Simulation summary

When Sb2Zn (Pna2_1) (temperature: 900, bands: hse06, carriers: electrons, doping: 19) is calculated with r2SCAN's bands fitted to HSE06's (with spin-orbit coupling), the HSE06 band gap of the underlying bands, including spin–orbit coupling is 1.16 eV.
When In2S3 (R-3c) is calculated with r2SCAN's bands fitted to HSE06's (with spin-orbit coupling), the HSE06 band gap of the underlying bands, including spin–orbit coupling is 1.47 eV.